When RbSrSb (P4/nmm, no. 129) is calculated with DD-r²SCANH, the calculated widest band gap in the vicinity of the Fermi level is 2.280 eV and the calculated occupied-unoccupied gap is 2.280 eV.
We ran DFT-PBEsol on Cd-site Ag (site 2 of 4) in ordered Cd<sub>0.5</sub>Zn<sub>0.5</sub>S<sub>0.375</sub>Se<sub>0.625</sub> (P3m1, no. 156) (with 8.33% silver) and found that its calculated widest band gap in the vicinity of the Fermi level is 0.573 eV and its calculated occupied-unoccupied gap is 0.000 eV.